{"compound": "WNbTa4", "space_group": "P4/mmm", "method": "DFT (PBEsol)", "density of states within about 0.4 eV of the Fermi level [states/eV per atom]": 1.129}
{"compound": "K2RbFrBr2Cl2", "space_group": "P2/m", "method": "MS1", "energy of mixing from FrRbK2Cl4 and FrRbK2Br4 in the P2/m structure [meV/atom]": 4.829}
{"compound": "Ca3Zn2Ga", "space_group": "P-3m1", "system": "(11-20) surface, 7.7 Å film", "method": "WC", "work function [eV]": 2.50}
{"compound": "Ni2B (dinickel boride)", "space_group": "Fm-3m", "system": "(110) facet, 8.5 Å thin film", "method": "DFT-LDA", "calculated band gap [eV]": 0.00, "lab value": "bulk Ni2B (I4/mcm): band gap = 0 eV (metallic, no gap)"}
{"compound": "Ga2InP3", "space_group": "Pmn21", "system": "neutral Ga on the P site (next to 4 Ga), 24 atoms/cell", "method": "HSE06 hybrid DFT", "remark": "doubtful: the moment doesn't fit the electron count, so bands are partly filled on this k-mesh", "calculated widest gap near the Fermi level [eV]": 0.800, "calculated gap between filled and empty levels [eV]": 0.000, "net spin moment of the cell [μB]": 0.999, "largest spin moment on one atom [μB]": 0.171}
{"compound": "BiAgPdNi5", "space_group": "Amm2", "method": "DFT (PBEsol)", "Poisson's ratio (Hill average)": 0.361, "longitudinal speed of sound in a polycrystal [km/s]": 4.640, "transverse speed of sound in a polycrystal [km/s]": 2.166, "elastic Debye temperature [K]": 306.9}
{"compound": "InPdPtY", "space_group": "F-43m", "method": "PBEsol+DMFT", "largest lasting moment of a d shell in the paramagnet [μB]": 0.012, "largest instantaneous moment of a d shell [μB]": 0.697, "mass enhancement of the quasiparticles": 1.005}
{"compound": "AsP3", "space_group": "Pm", "system": "2D sheet, 1 ML", "method": "r2SCAN meta-GGA", "calculated smallest direct gap [eV]": 2.161}
{"compound": "Bi2Se2Te", "system": "P substitutional on Se (6-fold site) in a sheet, 1 of 14 replaced", "method": "HSE06 hybrid DFT", "remark": "doubtful", "ionization energy [eV]": 5.72}
{"compound": "CsPd2F5", "space_group": "C2/m", "system": "neutral F interstitial, 32-atom cell, from the pure elements", "method": "DFT (PBEsol)", "remark": "doubtful: it relaxed to a cell whose proportions differ from the given one's by over 8%", "formation energy [eV]": -1.28}
{"compound": "Ag5Al7", "space_group": "Pm", "system": "neutral C interstitial, 24-atom cell", "method": "r2SCAN meta-GGA", "largest shift of a host atom [Å]": 0.308}
{"compound": "Mg2Cd2S3Se", "space_group": "Cm", "method": "sX-LDA", "calculated band gap [eV]": 2.34}
{"compound": "CdZn6Se3Te4", "space_group": "R3m", "method": "DFT-LDA", "calculated gap between filled and empty levels [eV]": 0.067}
{"compound": "Ca6Ag16N", "space_group": "Im-3m", "system": "neutral Ag interstitial, 46-atom cell", "method": "r2SCAN meta-GGA", "density of states within about 0.4 eV of the Fermi level [states/eV per atom]": 0.344}
{"compound": "HfZrO4 (HZO)", "space_group": "I41/amd", "system": "(110) facet, 5.3 Å thin film", "method": "HSE12s", "calculated smallest direct gap [eV]": 3.771}
{"compound": "LiYF4 (yttrium lithium fluoride)", "space_group": "I41/a", "system": "(001) facet, 10.7 Å thin film", "method": "SevenNet-l3i5+D3(BJ) (machine-learned potential)", "surface energy [J/m²]": 0.83}
{"compound": "MnTiO4", "space_group": "I-4m2", "system": "Fe substitutional on Mn, 1 of 5 replaced", "method": "DFT (PBEsol)", "net spin moment of the cell [μB]": 16, "largest spin moment on one atom [μB]": 2.836}
{"compound": "Sn2Si5C4Ge3", "space_group": "P1", "system": "neutral C vacancy (site 4 of 4), vs. pure elements, 28 atoms/cell", "method": "HSE06 hybrid DFT", "remark": "doubtful: it includes the strain energy of another functional's geometry", "formation energy [eV]": 0.01}
{"compound": "Bi2SSeI2", "system": "Te substitutional on I (site 2 of 2) in a sheet, 1 of 12 replaced", "method": "DFT (PBEsol)", "substitution energy [eV]": 1.84}
{"compound": "Zn3PdY3Si2", "space_group": "P31m", "system": "neutral Zn vacancy, 27 atoms/cell", "method": "r2SCAN+D3(BJ)", "density of states within about 0.4 eV of the Fermi level [states/eV per atom]": 0.394}
{"compound": "Sc3As2Se", "space_group": "C2/m", "system": "Sn substitutional on As, 1 of 10 replaced", "method": "DFT (PBEsol)", "substitution energy [eV]": 2.02}
{"compound": "GaRu2La2", "space_group": "C2/c", "method": "r2SCAN meta-GGA", "mean distance from Ga to its 4 nearest neighbours [Å]": 2.612}
{"compound": "Fe2V3(101) surface", "space_group": "P4/mmm", "system": "11.2 Å thin film", "method": "r2SCAN meta-GGA", "remark": "doubtful", "work function [eV]": 4.05}
{"compound": "CeSbTe(101) surface", "space_group": "P4/nmm", "system": "7.8 Å thin film", "method": "DFT (PBEsol)", "magnetic moment [μB per atom]": 0.26}
{"compound": "SrLaO", "space_group": "P-1", "method": "vdW-DF2", "density of states within about 0.4 eV of the Fermi level [states/eV per atom]": 1.018}
{"compound": "Al2Co2RhIrTi2", "space_group": "P-4m2", "system": "Hf substitutional on Ti, 1 of 8 replaced", "method": "BEEF-vdW", "remark": "doubtful: it includes the strain energy of another functional's geometry", "substitution energy [eV]": 0.13}
{"compound": "TaZrHfS6", "space_group": "P312", "system": "2D sheet, 1 ML", "method": "r2SCAN+D3(BJ)", "formation energy [eV per atom]": -1.56}
{"compound": "EuC2 (europium dicarbide)", "space_group": "I4/mmm", "method": "r2SCAN meta-GGA", "density of states within about 0.2 eV of the Fermi level [states/eV per atom]": 1.556, "mean Fermi velocity [10⁵ m/s]": 0.804, "spin polarisation near the Fermi level [%]": 93.41, "largest spin moment on one atom [μB]": 6.634}
{"compound": "Rb2TeO4 (rubidium tellurate)", "space_group": "I4/mmm", "system": "neutral interstitial F, vs. pure elements, 35 atoms/cell", "method": "r2SCAN+rVV10", "formation energy [eV]": -0.07}
{"compound": "Ca3C3Cl2", "space_group": "Cmcm", "system": "B substitutional on C (4-fold site), doped with 8.33% boron", "method": "DFT (PBEsol)", "calculated widest gap near the Fermi level [eV]": 1.121, "calculated gap between filled and empty levels [eV]": 0.000}
{"compound": "BSe (boron monoselenide)", "system": "Si substitutional on B in a sheet, 1 of 32 replaced", "method": "HSE03", "remark": "doubtful", "electron affinity [eV]": 3.03}
{"compound": "AgC2N3 (silver dicyanamide)", "space_group": "Pnma", "system": "Mo substitutional on Ag, 1 of 8 replaced", "method": "SCAN+rVV10", "remark": "doubtful: it includes the strain energy of another functional's geometry", "substitution energy [eV]": 2.07}